Calculated properties

Q: What does hybrid DFT (HSE06) give for MoNV2 in P4/nmm?
A: The volume is 11.4 Å³ per atom.